thermal ALD of TiSi with Ti(C6H6)2 precursor followed by SiH2I2 co-reactant on TiSi(210) (Si termination, cell with b < c < a), doses: 10 Pa for 2 s then 100 Pa for 10 s, with 5 s purges
functional: a mean-field microkinetic model on RPBE//rev-vdW-DF2 (worse than guessing on published processes)
remark: this model missed its lab check; the model has no sink for the precursor's carbon, so any that stays limits growth; some by-products' volatility is assumed; no growth of TiSi; that may be false, as this functional puts deposition too far uphill
net areal density of Si atoms added per cycle at 100 °C: 0.00 atoms/nm²
net areal density of Ti atoms added per cycle at 100 °C: 0.00 atoms/nm²
net areal density of Si atoms added per cycle at 200 °C: 0.00 atoms/nm²
net areal density of Ti atoms added per cycle at 200 °C: 0.00 atoms/nm²
net areal density of Si atoms added per cycle at 300 °C: 0.00 atoms/nm²
net areal density of Ti atoms added per cycle at 300 °C: 0.00 atoms/nm²

thermal ALD of RhSi on Si-terminated MnP-type RhSi(011) (b < a < c) using [RhCl(PF3)2]2 followed by Si3H8, doses: 10 Pa for 2 s then 100 Pa for 10 s, with 5 s purges
functional: a mean-field microkinetic model on r²SCAN+rVV10//rev-vdW-DF2 (worse than guessing on published processes)
remark: this model missed its lab check; growth from the precursor alone may be false; some by-products' volatility is assumed; saturation is unsure, as dense layers rebuild the surface; self-limited growth, with solid SiP favoured; not yet steady
net areal density of Si atoms added per cycle at 300 °C: 1.0 atoms/nm²